First-principles data

According to PET-OMat-S (machine-learned potential), Y substituting for Sc in ScS (space group P63/mmc) (1 in 18) has a substitutional energy of 0.03 eV.
At the GAM level, substitutional Mo on the Ta site (Mo(Ta)) in TaFe₄Zn (space group No. 216) (1 in 4) (remark: doubtful) shows a substitutional energy of 0.62 eV.
According to r2SCAN+SOC, As substituting for Ge in Ti5Ge2Bi (space group Fmmm) (1 in 8) (remark: doubtful: it includes the strain energy of another functional's geometry) has a substitutional energy of -0.81 eV.
According to GAM, substitutional Ga on the B site (Ga(B)) (site 3 of 3) in GdB₄ (gadolinium tetraboride) (space group No. 127) (1 in 32) (remark: doubtful: it includes the strain energy of another functional's geometry) has a substitutional energy of 3.17 eV.
According to TM, substitutional Nb on the Hf site (Nb(Hf)) (15-fold site) in Hf₃Se (space group No. 63) (1 in 18) (remark: doubtful: it includes the strain energy of another functional's geometry) has a substitutional energy of 0.69 eV.
According to HSE06, substitutional Al on the Zn site (Al(Zn)) (site 2 of 5) in Y₂AuZn₇ (space group No. 21) (1 in 21) has a substitutional energy of -0.39 eV.
According to MS-PBEl, substitutional Te on the As site (Te(As)) in ordered Mg₀.₅Hg₀.₅SiAs₂ (space group No. 82) (1 in 20) (remark: doubtful: it includes the strain energy of another functional's geometry) has a substitutional energy of 1.08 eV.
According to r²SCAN, substitutional Hf on the Ti site (Hf(Ti)) (site 2 of 3) in Ti₅Ru₆Zn (space group No. 12) (1 in 10) has a substitutional energy of 0.13 eV.
According to PET-MAD-S 1.6 (machine-learned potential), substitutional Ga on the In site (Ga(In)) (site 2 of 2) in Sc₁₂ZrIn₃ (space group No. 123) (1 in 6) has a substitutional energy of 0.05 eV.
At the SevenNet-0 (machine-learned potential) level, Mg substituting for Mn in MnCoPd3Ni3 (space group P4mm) (1 in 4) shows a substitutional energy of -0.56 eV.
At the r²SCAN level, La substituting for Y (20-fold site) in YCuAl2 (space group C2/m) (1 in 9) shows a substitutional energy of -0.01 eV.
At the PBEsol level, Co substituting for Rh (site 2 of 2) in RhSi2 (space group C2/m) (1 in 12) shows a substitutional energy of 0.24 eV.